- La<sub>3</sub>N<sub>2</sub>Cl<sub>3</sub> in Cmcm, #63: r2SCAN+rVV10 calculated energy band gap 1.58 eV